Computed values

Compound  Space group  Case  Functional  Remark  Result
gaseous HfS  -  name: hafnium monosulfide  PBE0-D3(BJ)//ωB97X-D3(BJ)  not checked against measurements; includes a large, rough spin-orbit shift  vertical electron affinity 1.18 eV; adiabatic electron affinity 1.26 eV; anion vertical detachment energy 1.41 eV
gas-phase dissociative ionization e⁻ + Sn(NMe2)3 → Sn(NMe2)2⁺ + NMe2 + 2 e⁻  -  -  ωB97M-V//ωB97X-D3(BJ)  not checked against measurements  thermochemical threshold energy at 0 K 7.90 eV
low-density non-crystalline InGaZnO4 (mass density 4.75 g/cm³)  -  O atom (bonded to 2 Ga and 1 Zn; 2.90 Å from the defect) at an O vacancy holding one H (charge -1; as H on metal; the missing O was bonded to 2 In, 1 Ga and 1 Zn; nearest metals Ga at 1.7 Å, Zn at 2.6 Å, In at 2.6 Å, In at 3.0 Å and Zn at 3.4 Å)  HSE06 on r2SCAN geometries  such values missed their lab check; a learned potential made the glass; it may ionize in a larger cell; metals trap two of the electrons, and in HSE06 such forms are almost never as stable as charge +1; includes a lasting rearrangement of the glass  quadrupole coupling C_Q of ¹⁷O 5.45 MHz
Os grown pseudomorphically on Pd(111)  -  θ = 1 ML  r2SCAN+rVV10  the program warned about an electronic state; the slab's magnetism may be an artefact  work function 5.73 eV; shortest distance from the first layer to substrate Pd 2.66 Å; Bader charge per atom of the first layer 0.03 e; magnitude of the top layer's Hirshfeld spin moment per atom 0.03 μB; top layer's d-band centre relative to the Fermi level -1.58 eV
excess nitrogen atom in a-Ti37Al27C36  -  in one cell, at the most stable site, with nearby atoms Al 1.92, Al 1.93, Ti 2.13, Ti 2.15, Ti 2.20 Å away, without zero-point energy  r2SCAN meta-GGA  not checked against measurements; a learned potential made the glass  solution energy at the most stable site (per atom, from N2 gas) -1.77 eV
titanium aluminide  P4/mmm  interstitial F atom, energetically preferred site, F with 1 Al and 4 Ti neighbors, referenced to F2 gas  r2SCAN meta-GGA  not checked against measurements; run without spin, though r2SCAN would give the crystal moments  solution energy (without zero-point energy) -2.07 eV; solution energy (with zero-point energy) -2.03 eV
aqueous [RuF3(H2O)3] complex  -  octahedral structure, 2S + 1 = 2  B3LYP-D4/C-PCM with no outer waters  -  shortest bond length from Ru to F 1.952 Å; longest bond length from Ru to F 1.977 Å; shortest bond length from Ru to water 2.095 Å; longest bond length from Ru to water 2.108 Å
Ta(CH3O)5(ads) → Ta(CH3O)4(ads) + CH3O(ads) on Al3Ta(110) with Al termination  -  -  RPBE//rev-vdW-DF2  this method puts whole depositions too far uphill  reaction energy (each species adsorbed separately) -0.06 eV
amorphous In-Ga-Zn-O (In:Ga:Zn = 2:1:1)  -  O atom (bonded to 1 In, 1 Ga and 1 Zn at 1.84 to 2.06 Å), defect-free, melt-quenched sample 7  HSE06 on r2SCAN geometries  such values missed their lab check; a learned potential made the glass  quadrupole coupling C_Q of ¹⁷O 6.35 MHz
HfO2(-111) (monoclinic, hydroxylated, 2.3 terminal OH nm⁻² + 2.3 bridging OH nm⁻²)  -  O atom (in C6H17HfN2O; bonded to H and Hf, and to Hf of the surface) of the adsorbed product of the step O-Hf(NEtMe)3* + H2O → O-Hf(NEtMe)2(OH)* + HNEtMe (earlier: Hf(NEtMe)4 binds at O-H and loses NEtMe as HNEtMe), adsorbed at a surface density of 0.76 × 10¹⁴ per cm²  r2SCAN ΔSCF on r2SCAN+rVV10 geometries  not checked against measurements; the product may have lower forms  core-level O 1s binding-energy shift (relative to O bonded to 2 H in gaseous H2O) -2.58 eV; initial-state part of the O 1s shift (relative to O bonded to 2 H in gaseous H2O) 0.66 eV; final-state (screening) part of the O 1s shift (relative to O bonded to 2 H in gaseous H2O) -3.24 eV
amorphous Ga-Zn mixed oxide with a molar Ga-to-Zn ratio of 1:2  -  Zn atom (bonded to 4 O at 1.93 to 2.01 Å), defect-free, melt-quenched sample 2  LAK on r2SCAN geometries  such values missed their lab check; a learned potential made the glass  quadrupole coupling C_Q of ⁶⁷Zn 26.9 MHz
bare silicon (001) wafer surface, 2×1 reconstructed  -  reaction SiH3CH3(g) → SiH2CH3* + H* (dissociative adsorption; SiH2CH3 goes to the Sb atom and H to the Si atom) at the two atoms of one dimer (bare Si and bare Sb), surface supercell of 2.36 nm²  HSE06-D3(BJ)//r2SCAN+rVV10  not checked against measurements; its electronic state is in doubt  adsorption energy before reaction (negative if bound) -0.49 eV; reaction energy (from the separated reactants to the product) -1.01 eV
amorphous In-Ga-Zn-O (In:Ga:Zn = 2:1:2)  -  O atom (neighbours Zn at 2.00 Å (which has 4 O), Zn at 2.03 Å (4 O), In at 2.08 Å (4 O), In at 2.20 Å (5 O); 2.93 Å from the defect) at an O vacancy (charge 0; the missing O was bonded to 2 In and 2 Zn; nearest metals Zn at 1.8 Å, In at 1.9 Å, Zn at 2.2 Å, In at 2.5 Å and In at 2.9 Å)  HSE06 ΔSCF on r2SCAN geometries  not checked against measurements; a learned potential made the glass; it may ionize in a larger cell  core-level O 1s binding-energy shift (relative to its element's mean in the defect-free film) 0.49 eV
NaTaO3 perovskite  -  (001)-oriented film under +1% biaxial strain, space group P21/m  DFT (PBEsol)  not checked against measurements  lowest zone-center optical phonon (20-atom cell, no LO-TO splitting) 29 cm-1; highest zone-center optical phonon (20-atom cell, no LO-TO splitting) 930 cm-1
amorphous Ga2O3  -  O atom (bonded to 3 Ga; 2.49 Å from the defect) at an O vacancy holding one H (charge +1; as H on metal; the missing O was bonded to 3 Ga; nearest metals Ga at 1.8 Å, Ga at 1.8 Å, Ga at 2.6 Å, Ga at 3.1 Å and Ga at 3.4 Å)  r2SCAN meta-GGA  such values missed their lab check; a learned potential made the glass  quadrupole coupling C_Q of ¹⁷O 5.63 MHz; field-gradient asymmetry η 0.17
FeSi-type ruthenium monosilicide  P213  interstitial Ta atom  r2SCAN with HSE06 band edges  an unsure finite-size correction; a lower state may be missing; spin-orbit coupling matters here, and is left out; less sure for a partly filled d or f shell; the guest may have taken a host atom's site; this method missed its lab check  transition level above valence band (+1/0) 0.66 eV; transition level below conduction band (+1/0) 0.08 eV
gas-phase reaction SbH2(NEt2) → SbH2 + NEt2  -  -  CCSD(T)//PBE0-D3(BJ)  not checked against measurements  bond dissociation enthalpy at 298 K 202.7 kJ/mol
reaction CH2C(C)CH2* + O* → CH2C(C)CH* + OH* on the Ru(10-11) surface  -  -  harmonic transition-state theory on r2SCAN+rVV10//rev-vdW-DF2  the same calculation in rev-vdW-DF2 missed its lab check on barriers  log10 of the forward rate constant in s⁻¹ (200 °C, per site at unit coverages) -2.7; log10 of the forward rate constant in s⁻¹ (300 °C, per site at unit coverages) 0.1; log10 of the forward rate constant in s⁻¹ (400 °C, per site at unit coverages) 2.1; log10 of the backward rate constant in s⁻¹ (300 °C, per site at unit coverages) 3.1
gaseous SO2F2⁺  -  doublet, cation of: sulfuryl fluoride  ωB97X-D3(BJ)  -  O-S-O angle 107 degrees
amorphous Si3N4 film surface with NH2 and NH site densities of 4.3 and 4.3 nm⁻², respectively  -  reaction [C5HF6O2]* + HfCl4 → Cl* + [C5HF6O2]HfCl3 at a full inhibitor layer of hexafluoroacetylacetone (enol) (bound by Hhfac + NH2* → C5HO2F6* + NH3; 1.7 per nm²), less one molecule per cell,, supercell area of 1.16 nm²  r2SCAN+rVV10  not checked against measurements; its edge-sharing tetrahedra may be unusually reactive; one patch of a glass that a learned potential made; other bonds change too; the slab has a lower form  reaction energy (from the separated reactants to the adsorbed products) -1.29 eV; reaction energy (from the separated reactants to the separated products) -0.04 eV
gas-phase dissociation VCl3(SMe) → VCl3 + SMe  -  -  PBE0-D3(BJ)//ωB97X-D3(BJ)  not checked against measurements  bond dissociation energy at 0 K 2.23 eV
amorphous In-Ga-Zn-O (In:Ga:Zn = 3:1:2)  -  In atom (bonded to 4 O; to 5 O without the defect; 3.61 Å from the defect) at interstitial H (charge -1; as a hydroxyl; nearest metals Zn at 2.5 Å, Ga at 2.9 Å, In at 2.9 Å, Ga at 2.9 Å and In at 3.0 Å)  HSE06 on r2SCAN geometries  such values missed their lab check, which had only other elements; a learned potential made the glass; it may ionize in a larger cell; metals trap two of the electrons, and in HSE06 such forms are almost never as stable as charge +1; the sign means little, as η is near 1  quadrupole coupling C_Q of ¹¹⁵In -317 MHz
pristine (-111) facet of m-ZrO2  -  C atom (in CHO2; bonded to H and 2 O) of reacted HCOOH (split into CHO2 (on Zr) and H (on O)), adsorbed at a surface density of 0.75 × 10¹⁴ per cm²  r2SCAN+rVV10  other products may be lower  bond length C-H 1.10 Å; shortest bond length C-O 1.25 Å; longest bond length C-O 1.26 Å; height above the adsorbate-free surface's top heavy atom 1.5 Å
Ge dangling-bond centre with two Ge and one Si neighbours near the interface of SiO2 and relaxed Si0.25Ge0.75(001)  -  0.5 Å into the Si0.25Ge0.75 from interface 2, total charge 0, reaction: Ge• + H2 → Ge-H + H  HSE06 + transition-state theory with a kT/h prefactor  one path at one site in one model; the released atom ends up bonded, not free; the reactants have a lower arrangement; this method missed its lab check  log10 of the zero-point-corrected forward rate per second (at 125 °C) 9.4; log10 of the zero-point-corrected forward rate per second (at 400 °C) 11.1
TiO2 with a rutile-type crystal structure  -  (001) film retaining 25% of the pseudomorphic strain on MoO2, I212121 structure  DFT (PBEsol)  not checked against measurements; its symmetry isn't settled; a negative frequency is imaginary  lowest zone-center optical phonon (24-atom cell, no LO-TO splitting) -11 cm-1; highest zone-center optical phonon (24-atom cell, no LO-TO splitting) 778 cm-1
reaction ZrBr(g) → Zr(g) + Br(g)  -  -  PBE0-D3(BJ)//ωB97X-D3(BJ)  not checked against measurements; includes a large, rough spin-orbit shift; a ground state's spin is unsure; an atom's spin-orbit lowering may be too small  bond dissociation energy at 0 K 4.38 eV
gaseous 1-ethylcyclopentadiene (EtCpH)  -  C atom (bonded to 2 H and 2 C; C-C 1.50 Å), gas phase, single molecule  r2SCAN ΔSCF on r2SCAN+rVV10 geometries  -  core-level C 1s binding energy (from the vacuum level, calibrated to one measured line) 290.66 eV; core-level C 1s binding-energy shift (relative to C bonded to 4 H in gaseous CH4) -0.18 eV; initial-state part of the C 1s shift (relative to C bonded to 4 H in gaseous CH4) 0.67 eV; final-state (screening) part of the C 1s shift (relative to C bonded to 4 H in gaseous CH4) -0.85 eV
the gas-phase reaction CH3CHCH2 → CH2CHCH2 + H  -  -  a collision-limit estimate on PBE0-D3(BJ) with Lindemann falloff  not checked against measurements  log10 of an upper bound on the rate constant in s⁻¹ (300 °C, in 100 Pa of N2) -15.4
amorphous SiOₓ with x = 1.75 (modelled as Si40O70)  -  reaction Si-O + NH3 → Si-NH2 + H-O of one molecule with one Si-O bond, at one 1.61 Å bond picked as typical, with the attacked Si bonded to 4 O, and the leaving O to 2 Si at an angle of 142° to the bond  r2SCAN+rVV10  the glass is a bond-switching model; other bonds change too  zero-point correction to the energy of the molecule beside the bond before it reacts (relative to the free gas and the empty glass) 0.14 eV
SiCl3CH3(ads) → CH3(ads) + SiCl3(ads) on TaSi2(10-12) with Si termination  -  -  RPBE//rev-vdW-DF2  not checked against measurements  reaction energy (each species adsorbed separately) 0.04 eV
surface reaction SiCl2CH3(ad) → CH3(ad) + SiCl2(ad) on Si-terminated TiSi2(021) (C49 phase, axis order a < c < b)  -  -  harmonic transition-state theory on RPBE//rev-vdW-DF2  -  log10 of the forward rate constant in s⁻¹ (200 °C) -1.1; log10 of the forward rate constant in s⁻¹ (300 °C) 1.3; log10 of the forward rate constant in s⁻¹ (400 °C) 3.0; log10 of the backward rate constant in s⁻¹ (300 °C, per site at unit coverages) 0.2
an isolated pair of neutral S atoms  -  lowest electronic state found, spin-unrestricted  scalar-relativistic r2SCAN  spin-contaminated, so the true ground state's may differ  net number of unpaired spins (0.4 Å apart) 0.00; net number of unpaired spins (0.45 Å apart) 0.00; net number of unpaired spins (0.5 Å apart) 0.00; net number of unpaired spins (0.6 Å apart) 0.00; net number of unpaired spins (0.7 Å apart) 0.00